VAg3Se3S (space group R3m, No. 160), (02-21) slab, outermost layer V, subsurface S, from the bulk band edges by hybrid DFT (HSE06) -> CBM depth below vacuum 3.35 eV
GaInZn4O7 (space group P6_3/mmc, No. 194), (10-10) slab, outermost layer Zn2GaO4, subsurface Zn4In2O6, from the bulk band edges by hybrid DFT (HSE06) -> ionisation energy 6.92 eV
Sn6Mn6Hf (space group P6/mmm, No. 191), In at infinite dilution by DFT (r2SCAN) (remark: it replaces Sn; with a chemical potential of 0.0 eV for the replaced atom) -> heat of solution ΔH_sol from the pure element -0.10 eV
C9H7BrCuN3O2 (space group P-1, No. 2), (103) slab, outermost layer 2 H (out of C3H2), subsurface O (out of O2NH), C2NHBr (out of C3N2HBr), half a plane of C, CN (out of C3N2HBr), ONH (out of O2NH), 3 C (out of C3H2) and CuH, from the bulk band edges by r²SCAN+rVV10 -> CBM depth below vacuum 3.72 eV
VKCs2F6 (space group R-3m, No. 166), (01-12) slab, outermost layer half a plane of Cs, subsurface F, from the bulk band edges by r²SCAN+U -> ionisation energy 3.22 eV
CdSc2Se4 (space group Fd-3m), N on Se's site by r²SCAN+rVV10 with HSE06 band edges -> (0/−) CTL above the VBM 0.04 eV, (0/−) CTL below the CBM 1.31 eV
Cs3Au2Br11 (space group P21/c), (010) surface, ending in Br over Cs by r²SCAN+rVV10 -> position of filled surface states above the valence band edge 0.46 eV, surface LUMO depth below the bulk conduction band minimum 0.32 eV, directionally averaged tensile surface stress 0.1 N/m
ZnCa2N2 (space group I4/mmm, No. 139), (001) slab, outermost layer Ca, subsurface N, from the bulk band edges by hybrid DFT (HSE06) -> ionisation energy 2.47 eV
Ruddlesden-Popper Al2La2SrO7, N dopant on an O site, site 4e at 0 0 0.3 by DD-RSH-CAM (remark: further charges may be stable) -> (3+/0) CTL above the VBM 2.04 eV, (3+/0) CTL below the CBM 3.59 eV, (0/−) CTL above the VBM 2.81 eV, (0/−) CTL below the CBM 2.82 eV
CdMg5O6 (space group C2/m, No. 12), Cd monovacancy by r²SCAN with HSE06 band edges (remark: further charges may be stable) -> (−/2−) CTL above the VBM 1.30 eV, (−/2−) CTL below the CBM 3.25 eV
CaNi2O5 (space group Pmmn, No. 59) by DFT (r2SCAN) -> convex hull distance ΔE_hull 161 meV/atom, cohesive energy 4.59 eV atom⁻¹, mass per unit volume 3.86 g cm⁻³
Si2N2O (space group Cmc2_1, No. 36), Al dopant on a Si site neighboring antisite N on the O sublattice by DFT (r2SCAN) -> (0/−) CTL above the VBM 0.90 eV, (−/2−) CTL above the VBM 2.84 eV